Formula; Case; Functional; Remark; Result
α-cristobalite SiO₂ (101) with silanol number α_OH = 4.9 nm⁻² (single silanols); "C atom (bonded to H, 2 C and Sc; C-C 1.42 to 1.43 Å, C-Sc 2.44 Å) of intact adsorbed Sc(MeCp)3, surface concentration Γ = 0.61 nm⁻²"; r²SCAN ΔSCF on r²SCAN+rVV10 geometries; "not checked against measurements; partly dissociated, with a bond stretched by over 18%"; "core-level C 1s binding-energy shift (relative to C bonded to H, 2 C and Sc in gaseous Sc(MeCp)3, 1.41, 1.41 and 2.50 Å from its heavy neighbours) -1.03 eV; initial-state part of the C 1s shift (relative to C bonded to H, 2 C and Sc in gaseous Sc(MeCp)3, 1.41, 1.41 and 2.50 Å from its heavy neighbours) -0.43 eV; final-state (screening) part of the C 1s shift (relative to C bonded to H, 2 C and Sc in gaseous Sc(MeCp)3, 1.41, 1.41 and 2.50 Å from its heavy neighbours) -0.60 eV"
fluorinated monoclinic HfO2(001), with 7.6 bridging F per nm²; "C atom (bonded to O and 2 C; one of 2 alike) of intact adsorbed acetylacetone (enol), coverage 0.95 per nm²"; HSE06 ΔSCF on r²SCAN+rVV10 geometries; "not checked against measurements; one of several forms of this termination; the surface is metastable, as it has a lower form; less sure, as electrons probably drifted into a level that the hole pulls down"; ΔE_B C 1s vs. gas-phase Hacac C bonded to O and 2 C (C–O 1.25 Å, C–C 1.43–1.50 Å) 0.67 eV